{"compound": "Ru₃Ba₄O₁₀", "space_group": "No. 64", "method": "vdW-DF3-opt2", "remark": "in its own antiferromagnetic order", "magnetic moment [μB/atom]": 0.00}
{"compound": "cubic RbBH4", "space_group": "F-43m", "method": "optB88-vdW", "cell parameter a [angstrom]": 6.883}